Calculated properties

* an O vacancy near the interface of amorphous SiO2 on amorphous InGaZnO4, 5.6 Å into the amorphous SiO2 from interface 2: DFT-r2SCAN (remark: one site in one model; one charge is only metastable; the same calculation in HSE06 missed its lab check) +2/+1 trap level above the valence band edge of amorphous InGaZnO4 2.81 eV, +1/0 trap level above the valence band edge of amorphous InGaZnO4 -0.08 eV
* near-interface Ti_Al in an a-Al2O3/a-InGaZnO4 stack, within a-Al2O3, 0.5 Å beyond interface 2, first shell of 4 O: TASK (remark: one site in one model; one charge is only metastable; the same calculation in HSE06 missed its lab check) +1/0 trap level above the valence band edge of amorphous InGaZnO4 3.37 eV